DFT results

We ran r2SCAN meta-GGA on sodium bismuth disulfide (#8) (remark: doubtful) and found that its directionally averaged hole effective mass (harmonic mean) is 1.003 mₑ.